{"compound": "rhombohedral SnNb2S4", "space_group": "R-3m", "method": "r2SCAN+rVV10", "formation energy [eV/atom]": -1.10}
{"compound": "orthorhombic Sc2WO6", "space_group": "P2_12_12_1", "method": "DFT (r2SCAN)", "formation energy [eV/atom]": -3.20}